Computed values

compound, space group, method, result
cubic Cr₄Al₁₃As₄, No. 216, DFT-PBE, formation energy from the elements -0.10 eV per atom
SnZn3Se4, P4/mmm, PET-OMat-S (machine-learned potential), frequency of the lowest Γ-point optical mode (negative values denote imaginary frequencies) -87.87 cm-1